First-principles data

Within PBEsol, In2GaN3 (P3m1, #156) is found to have a lowest zone-center optical phonon frequency (negative if imaginary) of 69.56 cm⁻¹, an isotropic average of the lattice thermal conductivity tensor at room temperature of 59.67 W/(m·K), a κ_L (⊥ c, 300 K) of 62.34 W/(m·K), a c-axis lattice thermal conductivity at room temperature of 54.32 W/(m·K) and a mean phonon thermal conductivity κ_ph at room temperature, excluding phonon-isotope scattering of 61.08 W/(m·K). Pt3Se4Te2 (P3m1) (at 2 GPa) was studied in r2SCAN+D3(BJ), where its lowest zone-center optical phonon frequency (negative if imaginary) equals 36.87 cm⁻¹. TaV3P2 (I4mm) was studied in r2SCAN, where its lowest zone-center optical phonon frequency (negative if imaginary) equals 124.9 cm⁻¹. Within HSE06, Y3RhZn2 (P4/mmm, #123) is found to have a lowest zone-center optical phonon frequency (negative if imaginary) of 64.44 cm⁻¹. Within PET-MAD-S 1.6 (machine-learned potential), BaZnGa2Al (I-4m2, #119) (-1% uniaxial strain along [001]) is found to have a lowest zone-center optical phonon frequency (negative if imaginary) of 62.48 cm⁻¹. Within PBEsol, Ba2HgO2Br2 (C2/m, #12) (+1.2% uniaxial strain along [001]) is found to have a lowest zone-center optical phonon frequency (negative if imaginary) of 60.22 cm⁻¹, an ε_∞ (isotropic average) of 4.012 and an isotropically averaged refractive index n(λ → ∞) of 2.003. Cd3Se2Te (C222, #21) was studied in r2SCAN, where its lowest zone-center optical phonon frequency (negative if imaginary) equals 37.31 cm⁻¹, its isotropic average of the lattice thermal conductivity tensor at room temperature equals 4.226 W/(m·K) and its mean phonon thermal conductivity κ_ph at room temperature, excluding phonon-isotope scattering equals 4.270 W/(m·K). 1T-HfS2 (P-3m1, #164) was studied in r2SCAN+D3(BJ), where its lowest zone-center optical phonon frequency (negative if imaginary) equals 159.4 cm⁻¹, its isotropic average of the lattice thermal conductivity tensor at room temperature equals 13.96 W/(m·K), its κ_L (⊥ c, 300 K) equals 19.61 W/(m·K), its c-axis lattice thermal conductivity at room temperature equals 2.656 W/(m·K) and its mean phonon thermal conductivity κ_ph at room temperature, excluding phonon-isotope scattering equals 14.06 W/(m·K). Within rev-vdW-DF2, Ca2Al2Se5 (P-3m1, #164) is found to have a lowest zone-center optical phonon frequency (negative if imaginary) of 37.19 cm⁻¹, an isotropic average of the lattice thermal conductivity tensor at room temperature of 6.942 W/(m·K), a κ_L (⊥ c, 300 K) of 9.909 W/(m·K), a c-axis lattice thermal conductivity at room temperature of 1.009 W/(m·K) and a mean phonon thermal conductivity κ_ph at room temperature, excluding phonon-isotope scattering of 7.256 W/(m·K). Within PET-OMAD-S (machine-learned potential), Nb4Cu (Fmmm, #69) (on the lattice of Nb4Au) is found to have a lowest zone-center optical phonon frequency (negative if imaginary) of 56.80 cm⁻¹. B2 NiMn (Pm-3m) (+4.5% uniaxial strain along [001]) was studied in PET-OMat-S (machine-learned potential), where its lowest zone-center optical phonon frequency (negative if imaginary) equals 237.5 cm⁻¹. NbRu2Cu (P4/mmm) was studied in HISS, where its lowest zone-center optical phonon frequency (negative if imaginary) equals 155.2 cm⁻¹. Within PBEsol, BaCa3Ge8 (R32, #155) (-4.5% uniaxial strain along [0001], other dimensions held) is found to have a lowest zone-center optical phonon frequency (negative if imaginary) of -47.36 cm⁻¹. Ba2CuAgCd2S5 (Cm, #8) (+1.5% biaxial strain in the (001) plane) was studied in HSE06, where its lowest zone-center optical phonon frequency (negative if imaginary) equals 38.30 cm⁻¹. Within r2SCAN, CoPt2Pd2 (I4mm) is found to have a lowest zone-center optical phonon frequency (negative if imaginary) of 65.01 cm⁻¹. Hg4S2SeTe (I-42m) was studied in LDA, where its lowest zone-center optical phonon frequency (negative if imaginary) equals 19.58 cm⁻¹. SiSn (P3m1, #156) was studied in LDA, where its lowest zone-center optical phonon frequency (negative if imaginary) equals 39.67 cm⁻¹. Sr3SSe2 (P-3m1, #164) (+0.5% uniaxial strain along [1-100]) was studied in r2SCAN, where its lowest zone-center optical phonon frequency (negative if imaginary) equals 79.13 cm⁻¹. Within r2SCAN, Pb2Zn4S5Se (R3m, #160) (on the lattice of Hg2Zn4S5Se) is found to have a lowest zone-center optical phonon frequency (negative if imaginary) of -47.21 cm⁻¹. WO3 (P-421m, #113) was studied in r2SCAN, where its lowest zone-center optical phonon frequency (negative if imaginary) equals -54.18 cm⁻¹. Ba2MgSeO6 (Fm-3m, #225) was studied in HSE06, where its lowest zone-center optical phonon frequency (negative if imaginary) equals 136.9 cm⁻¹. Mg2BeTe3 (Cc, #9) was studied in HSE06, where its lowest zone-center optical phonon frequency (negative if imaginary) equals 49.77 cm⁻¹. Within r2SCAN, KBaHgSb (F-43m, #216) is found to have a lowest zone-center optical phonon frequency (negative if imaginary) of 44.60 cm⁻¹, an isotropic average of the lattice thermal conductivity tensor at room temperature of 0.521 W/(m·K) and a mean phonon thermal conductivity κ_ph at room temperature, excluding phonon-isotope scattering of 0.522 W/(m·K). gamma′-Ni3Al (+1.6% biaxial strain in the (001) plane, other dimensions held) was studied in r2SCAN, where its lowest zone-center optical phonon frequency (negative if imaginary) equals 204.0 cm⁻¹. Within MACE-MPA-0 (machine-learned potential), LaFe2Si (R-3m) is found to have a lowest zone-center optical phonon frequency (negative if imaginary) of 55.64 cm⁻¹. Cu3BiS4 (P-43m, #215) was studied in r2SCAN (remark: doubtful), where its lowest zone-center optical phonon frequency (negative if imaginary) equals 57.55 cm⁻¹. Within HSE06, Hg2Zn3S5 (R3m, #160) (+2% uniaxial strain along [11-20]) is found to have a lowest zone-center optical phonon frequency (negative if imaginary) of 25.11 cm⁻¹. Within r2SCAN, MoPt2-type VPt2 (Immm, #71) (+2% biaxial strain in the (001) plane, other dimensions held) is found to have a lowest zone-center optical phonon frequency (negative if imaginary) of 97.76 cm⁻¹. Within HSE06+D3(BJ), ZrTe2S6 (C2/m, #12) (-1% biaxial strain in the (001) plane) is found to have a lowest zone-center optical phonon frequency (negative if imaginary) of -84.83 cm⁻¹. TiPtTe4 (P-3m1) was studied in HSE06+D3(BJ), where its lowest zone-center optical phonon frequency (negative if imaginary) equals 43.81 cm⁻¹. Within r2SCAN, MgCaO2 (R-3m, #166) (on the lattice of MgCdO2) is found to have a lowest zone-center optical phonon frequency (negative if imaginary) of 222.3 cm⁻¹, an ε_∞ (isotropic average) of 3.383, an isotropically averaged refractive index n(λ → ∞) of 1.839 and an optical birefringence (extraordinary minus ordinary) of 0.008. Sr2RuAlO6 (Fm-3m, #225) (+0.5% biaxial strain in the (001) plane) was studied in HSE06 (remark: not the ground state), where its lowest zone-center optical phonon frequency (negative if imaginary) equals 16.62 cm⁻¹.